Calculated properties

r2SCAN+rVV10 with HSE06 band edges predicts that the Al (110)/monolayer h-BN junction has an electron barrier height of 2.523 eV and a hole barrier height of 3.098 eV. r2SCAN with hybrid band edges gives the Si$_{0.9}$Hf$_{0.1}$O$_{1.45}$N$_{0.36}$–4H-SiC interface (remark: a learned potential made the glass) a valence-edge offset (barrier for holes) of 1.568 eV. r2SCAN+rVV10 predicts that Cmcm ZrSi2(001) on I-42d CuInTe2(110) has a d$_{min}$ (film–substrate) of 2.22 Å and a dipole potential step across the interface of -0.18 eV. r2SCAN+rVV10 predicts that Pm-3m ScAl3(111) on P63/mmc Pm(0001) has a W$_{sep}$ of 2.42 J m⁻², a d$_{min}$ (film–substrate) of 2.98 Å and a work function difference (ScAl$_3$ minus Pm) of 1.06 eV.